Calculated properties

compound; space group; functional; average Fe-site bond length (first coordination sphere) [Å]
FeO (iron(II) oxide); C2/m, monoclinic; PBE; 2.063